{"formula": "P42/mnm ZnF2(100) on P-3m1 CaMg2N2(0001)", "xc": "r2SCAN+rVV10 with HSE06 band edges", "valence band offset E_v(ZnF₂) − E_v(CaMg₂N₂) [eV]": -4.29, "conduction band offset E_c(ZnF₂) − E_c(CaMg₂N₂) [eV]": -1.44}
{"formula": "interface of K₀.₅Na₀.₅NbO₃ with AgTa₀.₂₅Nb₀.₇₅O₃ on K₀.₅Na₀.₅NbO₃(001)", "xc": "a dielectric-dependent hybrid+SOC", "remark": "this method failed a lab check: barrier for electrons", "conduction band offset E_c(AgTa₀.₂₅Nb₀.₇₅O₃) − E_c(K₀.₅Na₀.₅NbO₃) [eV]": 0.0262}
{"formula": "RbYS₂(101̄4) (R3̄m) on a RbHoSe₂(101̄4) (R3̄m) substrate", "xc": "r2SCAN+rVV10", "work of separation [J/m^2]": 0.977, "minimum interfacial distance [Å]": 2.75, "dipole-induced potential shift at the interface [eV]": -0.302}
{"formula": "SrF₂(110) (Fm3̄m)/ZnSe(110) (F4̄3m) interface", "xc": "r2SCAN+rVV10 with HSE06 band edges", "valence band offset E_v(SrF₂) − E_v(ZnSe) [eV]": -4.78, "conduction band offset E_c(SrF₂) − E_c(ZnSe) [eV]": 1.95}
{"formula": "NaCl(110) (Fm3̄m) on a LaGaO₃(001) (Pnma) substrate, lattice match 2", "xc": "r2SCAN+rVV10", "work of separation [J/m^2]": 0.959, "minimum interfacial distance [Å]": 2.45, "dipole-induced potential shift at the interface [eV]": 0.190}
{"formula": "PrPt₂(110) (Fd3̄m) on a Li₃Sb(110) (Fm3̄m) substrate, lattice match 3", "xc": "r2SCAN+rVV10", "remark": "this method failed a lab check: work of separation", "work of separation [J/m^2]": 1.85}
{"formula": "Hf₄C₃N", "sg": "R3̄m, no. 166", "xc": "DFT-r2SCAN", "formation enthalpy [eV atom⁻¹]": -1.34}
{"formula": "RuO₂(100) (P4₂/mnm) on a Ta₂GaC(0001) (P6₃/mmc) substrate, lattice match 2", "xc": "r2SCAN+rVV10", "work of separation [J/m^2]": 5.24, "minimum interfacial distance [Å]": 1.92, "contact potential [eV]": 0.719}